DFT results

Within MS2, TiGeSi2O8 in Imm2, no. 44 (using the SnGeSi2O8 cell parameters) is found to have an effective mass of electrons of 1.39 m₀.